crystal	space group	case	method	remark	result
BS2	P2_1/c	phosphorus-for-sulfur substitution, Wyckoff position 4e at (0.39, 0.74, 0.78)	DD-RSH-CAM	-	donor level (+/0) above E_v 0.91 eV; donor level (+/0) below E_c 3.25 eV; acceptor level (0/-) above E_v 2.64 eV; acceptor level (0/-) below E_c 1.52 eV
GaAl4Sb5	Imm2	Sb on Ga's site	DFT-HSE06	-	double donor level (2+/+) above E_v 0.50 eV; double donor level (2+/+) below E_c 1.10 eV; donor level (+/0) above E_v 0.90 eV; donor level (+/0) below E_c 0.70 eV
SrZnO2	Pnma	oxygen interstitial	r2SCAN with HSE06 band edges	-	transition level (0/2-) above E_v 2.47 eV; transition level (0/2-) below E_c 1.38 eV
WO3	P-421m	C on O's site, site 4e at 0.24 0.74 0.51	DFT-HSE06	further charges may be stable; The perfect crystal gains by a distortion that a defect or a carrier set off in another calculation, so it is probably unstable at 0 K, and these numbers are for the undistorted form	transition level (4+/3+) above E_v 2.31 eV; transition level (4+/3+) below E_c 0.17 eV; triple donor level (3+/2+) above E_v 2.38 eV; triple donor level (3+/2+) below E_c 0.10 eV; double donor level (2+/+) above E_v 2.44 eV; double donor level (2+/+) below E_c 0.04 eV
trirutile Li2GeF6	-	hydrogen in an interstitial position	DD-RSH-CAM	-	transition level (+/-) above E_v 9.72 eV; transition level (+/-) below E_c 3.96 eV
Rb2ZnH4	Pnma	lithium in an interstitial position	DFT-HSE06	-	donor level (+/0) above E_v 4.16 eV; donor level (+/0) below E_c 1.03 eV
wurtzite GaN	P63mc	Cd on Ga's site next to interstitial F	DFT-HSE06	Cd_Ga–F_i can rearrange into a lower defect	acceptor level (0/-) above E_v 0.95 eV; acceptor level (0/-) below E_c 2.25 eV; double acceptor level (-/2-) above E_v 1.20 eV; double acceptor level (-/2-) below E_c 2.00 eV
Ba5Ta4O15	P-3m1	barium interstitial	DFT-HSE06	-	double donor level (2+/+) above E_v 4.49 eV; double donor level (2+/+) below E_c 0.04 eV; donor level (+/0) above E_v 4.52 eV; donor level (+/0) below E_c 0.01 eV
c-Si	-	defect pair of substitutional zinc and iron in an interstitial position	DFT-r2SCAN	-	acceptor level (0/-) above E_v 0.49 eV
InGaZnO4	P2/m	defect pair of a missing gallium atom and hydrogen in an interstitial position, chemically ordered alloy	DFT-HSE06	the host may rearrange around v_Ga–H_i(+1)	transition level (+/2-) above E_v 1.28 eV; transition level (+/2-) below E_c 1.70 eV
theta-Al2O3	-	defect pair of a hafnium-for-aluminum substitution and a hafnium-for-aluminum substitution	PBE0	the host may rearrange around Hf_Al–Hf_Al(-1); the host may rearrange around Hf_Al–Hf_Al(-2)	double acceptor level (-/2-) above E_v 6.40 eV
monoclinic HfO2	-	defect pair of a lanthanum-for-hafnium substitution and a lutetium-for-hafnium substitution	DFT-r2SCAN	the host may rearrange around La_Hf–Lu_Hf(0)	transition level (0/2-) above E_v 0.35 eV
ZnGaAsS	R3m	lithium-for-zinc substitution	DD-RSH-CAM	-	acceptor level (0/-) above E_v 0.04 eV; acceptor level (0/-) below E_c 2.15 eV
Ba2MgC6O6N6	R-3	F on O's site	DFT-HSE06	-	transition level (+/-) above E_v 3.96 eV; transition level (+/-) below E_c 1.73 eV
Ag2TeS3	Cc	antimony-for-tellurium substitution	r2SCAN with HSE06 band edges	-	transition level (+/-) above E_v 0.40 eV; transition level (+/-) below E_c 1.87 eV
BaAgSF	P4/nmm	oxygen-for-fluorine substitution	r2SCAN with HSE06 band edges	further charges may be stable	acceptor level (0/-) above E_v 0.27 eV; acceptor level (0/-) below E_c 2.25 eV
Al11O15N	P1	magnesium-for-aluminum substitution, 1a (0.53, 0.0, 0.48)	DFT-HSE06	-	acceptor level (0/-) above E_v 1.63 eV; acceptor level (0/-) below E_c 4.32 eV
Al2(CN2)3	R-3c	silicon-for-nitrogen substitution	r2SCAN with HSE06 band edges	further charges may be stable	transition level (3+/+) above E_v 2.30 eV; transition level (3+/+) below E_c 1.87 eV; donor level (+/0) above E_v 2.42 eV; donor level (+/0) below E_c 1.75 eV; acceptor level (0/-) above E_v 3.13 eV; acceptor level (0/-) below E_c 1.04 eV
Sc4SeS5	C2/m	hydrogen in an interstitial position	DD-RSH-CAM	-	donor level (+/0) above E_v 1.26 eV; donor level (+/0) below E_c 0.02 eV
LiNbO3-type LiTaO3	-	tantalum-on-lithium antisite defect	DD-RSH-CAM	-	transition level (4+/3+) above E_v 5.12 eV; transition level (4+/3+) below E_c 1.56 eV; triple donor level (3+/2+) above E_v 5.19 eV; triple donor level (3+/2+) below E_c 1.49 eV
bixbyite Y2O3	-	nitrogen-for-oxygen substitution	r2SCAN with HSE06 band edges	-	triple donor level (3+/2+) above E_v 1.12 eV; triple donor level (3+/2+) below E_c 4.53 eV; acceptor level (0/-) above E_v 2.46 eV; acceptor level (0/-) below E_c 3.20 eV
ZnAlAsS	R3m	promethium-for-zinc substitution	r2SCAN with HSE06 band edges	further charges may be stable; 4f levels left out	transition level (+/-) above E_v 2.14 eV; transition level (+/-) below E_c 0.13 eV
La3BeAlS7	P63	Zr on La's site	r2SCAN with HSE06 band edges	-	donor level (+/0) above E_v 2.14 eV; donor level (+/0) below E_c 0.86 eV; acceptor level (0/-) above E_v 2.77 eV; acceptor level (0/-) below E_c 0.24 eV
pre-perovskite PbTiO3	I4/m	niobium-for-titanium substitution	DD-RSH-CAM	-	donor level (+/0) above E_v 3.58 eV; donor level (+/0) below E_c 0.76 eV
CuNbO3	C2/m	copper interstitial	DD-RSH-CAM	further charges may be stable	double donor level (2+/+) above E_v 1.48 eV; double donor level (2+/+) below E_c 1.64 eV; donor level (+/0) above E_v 2.30 eV; donor level (+/0) below E_c 0.82 eV
Zn2OS	I-42d	vanadium-for-zinc substitution	r2SCAN with HSE06 band edges	-	triple donor level (3+/2+) above E_v 0.09 eV; triple donor level (3+/2+) below E_c 2.47 eV; double donor level (2+/+) above E_v 0.89 eV; double donor level (2+/+) below E_c 1.67 eV; donor level (+/0) above E_v 2.54 eV; donor level (+/0) below E_c 0.01 eV
MgZnSe2	Pmc21	Mg vacancy	DFT-HSE06	further charges may be stable	transition level (2+/0) above E_v 0.75 eV; transition level (2+/0) below E_c 2.25 eV; acceptor level (0/-) above E_v 1.16 eV; acceptor level (0/-) below E_c 1.84 eV; double acceptor level (-/2-) above E_v 1.17 eV; double acceptor level (-/2-) below E_c 1.83 eV
SrZn2(AsO4)2	P2_1/c	missing arsenic atom, Wyckoff position 4e at (0.45, 0.7, 0.06)	DFT-HSE06	further charges may be stable	double donor level (2+/+) above E_v 1.80 eV; double donor level (2+/+) below E_c 3.28 eV; donor level (+/0) above E_v 2.26 eV; donor level (+/0) below E_c 2.81 eV; acceptor level (0/-) above E_v 2.78 eV; acceptor level (0/-) below E_c 2.29 eV
Al2BiSb	I-42d	magnesium-for-aluminum substitution	DFT-HSE06	-	acceptor level (0/-) above E_v 0.03 eV; acceptor level (0/-) below E_c 1.24 eV
Sr2ZnSbP	P2_1/m	missing strontium atom, Wyckoff position 2e at (0.19, 0.25, 0.4)	r2SCAN+rVV10 with HSE06 band edges	further charges may be stable	transition level (0/2-) above E_v 0.09 eV; transition level (0/2-) below E_c 0.91 eV
AgMg2AlTe4	I-42m	magnesium-on-aluminum antisite defect	r2SCAN+rVV10 with HSE06 band edges	-	acceptor level (0/-) above E_v 0.17 eV; acceptor level (0/-) below E_c 2.51 eV
Sn7GeO16	Immm	hydrogen in an interstitial position	DD-RSH-CAM	-	donor level (+/0) above E_v 4.13 eV; donor level (+/0) below E_c 0.02 eV